Simulation summary

With PBEsol + Kubo-Greenwood, we obtain for oxygen atoms inserted at random interstitial positions in CoSi (cobalt monosilicide) [P213, #198] (c = 12.0/100 per lattice site, FM starting guess, static ions, averaged over current directions) (remark: not checked against measurements; unreliable and perhaps mostly an artifact, as the method gives even the perfect crystal a sizable resistivity; the host has few or slow carriers, so it may be off severalfold; functionals differ widely on it; a cell changed shape, which a film might not allow; not fully relaxed) a residual resistivity ρ_↑ of the spin channel parallel to the initial magnetic moments of 660 μΩ-cm and a residual electrical resistivity of the down-spin subband alone (initial moments taken as spin up) of 730 μΩ-cm.
Calculations on Ti randomly substituted for Al in Al3Ti (titanium trialuminide) [I4/mmm, #139] (D022 lattice, 16% of Al sites (12.0 per 100 sites overall), ferromagnetic start, static ions (no phonons), orientation-averaged) with LDA + Kubo-Greenwood on PBEsol geometries (remark: from only two cells; relaxed without spin) yield a residual resistivity ρ_↑ of the spin channel parallel to the initial magnetic moments of 350 μΩ-cm and a residual electrical resistivity of the down-spin subband alone (initial moments taken as spin up) of 350 μΩ-cm.
With LDA + Kubo-Greenwood on PBEsol geometries, we obtain for amorphous solid Ni45Al30N25 (melt-quenched, parallel starting moments, frozen lattice) (remark: the same calculation in PBEsol missed its lab check on glasses; the true value may be far higher, owing to localization; its elements have begun to separate, so it may depend on the cell's size; a learned potential made the glass) a single-channel residual resistivity for spin along the starting moments of 560 μΩ-cm and a spin-down residual resistivity, down being antiparallel to the initial moments of 560 μΩ-cm.